We ran HSE on Ba2UP2O10 (space group C2/m) (biaxially strained by +2.25% in the (100) plane, cell otherwise fixed) and found that its theoretical electronic band gap is 4.3 eV.
When NaBiSTe (space group R3m) is calculated with HSE, the conduction-band effective mass is 0.19 m₀.
When ZrAuSn (space group P6_3/mmc) is calculated with r²SCAN, the relative energy vs. the Pnma polymorph is 24.73 meV/atom.
We ran optPBE-vdW on Rb2ZnCl2Br2 (space group I4/mmm) and found that its Debye temperature from elastic wave velocities is 152.2 K.
We ran LDA on Ag4Zn3 (space group I4/mmm) and found that its density of states within about 0.2 eV of the Fermi energy is 0.244 states/eV per atom.
We ran HISS on YSc2ZnN (space group P4/mmm) (remark: without LO-TO splitting) and found that its top zone-centre optical mode is 471 cm⁻¹.
When CoCu3 (space group Cmmm) is calculated with LDA (remark: without LO-TO splitting), the top zone-centre optical mode is 292 cm⁻¹.
We ran GGA-PBEsol on Cu2InAlS2Se2 (space group P1) (at 1.5 GPa) and found that its harmonic mean of the directional hole effective masses is 0.390 m₀.
When GdAg2In (space group P4/mmm) (P4/mmm atomic arrangement with 67% mixed pairs) is calculated with HSE (remark: doubtful: it includes the strain energy of another functional's geometry), the formation energy is -0.2 eV/atom.
We ran rVV10+SOC on YbMnSb2 (space group P4/nmm) (up-up-down-down antiferromagnetic order) (remark: 4f moments left out) and found that its magnetization M is 0.0 μB/atom.
When Ge3O4 (space group Pbam) is calculated with GGA-PBEsol, the cell volume per atom is 13 Å3/atom.
When Ca3SeTe2 (space group P-3m1) is calculated with GGA-PBEsol, the Debye temperature from elastic wave velocities is 273.1 K.